First-principles data

Within r²SCAN+rVV10, tetragonal strontium cobalt silicide SrCoSi (P4/nmm, No. 129) is found to have a shear modulus of 31 GPa and a Young's modulus of 76 GPa.

Within DFT (r2SCAN), body-centered cubic Ta (NSP calculation) is found to have a bulk modulus of 204 GPa. Experiment gives Ta (Im-3m) a bulk modulus of 205.7 GPa (isothermal, piston-cylinder compression).

Within DFT (r2SCAN), hexagonal CaLa4Si3O13 (P63, No. 173) is found to have a formation energy of -3.57 eV/atom.

Within DFT (r2SCAN), cubic scandium copper gallium germanide Sc16Cu32Ga15Ge (Im-3m, No. 229) is found to have a bulk modulus of 120 GPa.